Computed values

With PW91, we obtain for beta-Zn$_{2}$V$_{2}$O$_{7}$ (1 1 0) (film thickness 10.1 Å) an electron affinity of 4.95 eV.
Calculations on an isolated sheet of NbWSe$_{4}$ [Cm] (3-layer-thick film) with r²SCAN+SOC yield a density of states N(E) averaged over approximately E$_{F}$ ± 0.2 eV of 0.464 states/eV per atom.